| Compound | Symmetry | Case | Functional | Remark | Result |
|---|---|---|---|---|---|
| Al₃IrTi₂ | P6₃/mmc, #194 | neutral Ti-site vacancy (V_Ti), 36 atoms/cell | DFT (LDA) | - | density of states within about 0.4 eV of the Fermi energy 0.970 states/eV per atom; total spin moment ms of the cell 0.004 μB; largest local spin magnetic moment μ_spin 0.001 μB |
| Sn₂Mo | I4/mcm, #140 | Cd-for-Sn substitution (Cd_Sn), 1/16 substitution | DFT-PBEsol | - | density of states within about 0.4 eV of the Fermi energy 0.538 states/eV per atom |
| CsNa2TaS4 | I-42m | (100) surface, 7.2 Å film | DFT-HSE06 | - | γ_surf 0.18 J/m2 |
| Ga₂Cu₃Pd₄ | P-3m1, #164 | - | DFT-PBEsol | without LO-TO splitting | maximum zone-center phonon frequency (no LO-TO splitting) 224 cm⁻¹ |